Calculated properties

Compound & Case & Functional & Remark & Result \\
\hline
a-Si$_{3}$N$_{4}$ with 4.3 NH$_{2}$/nm² and 4.3 NH/nm² & reaction WCl5 → WCl5* (in which the surface's Si-N bond parts), at a gas pressure of 10 Pa, in a 1.16 nm² simulation cell & transition-state theory on rev-vdW-DF2//r2SCAN+rVV10 & this method missed its lab check on sticking probabilities; includes a surface proton's move; its edge-sharing tetrahedra may be unusually reactive; one patch of a glass that a learned potential made; the slab has a lower form; with estimated vibrations & log10 of the rate constant of the reaction from the adsorbed state in s⁻¹ (250 °C) 2.6 \\
short-circuited RuO$_{2}$(101)/P4mm-PbZr$_{0.5}$Ti$_{0.5}$O$_{3}$(001)/RuO$_{2}$(101) heterostructure with O-terminated RuO$_{2}$ at both interfaces & 11 cation planes thick, ending in PbO, ordered alloy, rutile RuO2 strained to fit the film, single domain & PBEsol on r2SCAN+rVV10 geometries & not checked against measurements; the electrode is strained by up to 5.5%; an interface reacted & out-of-plane electric field in the film (negative if it opposes the polarization) -3.4 MV/cm \\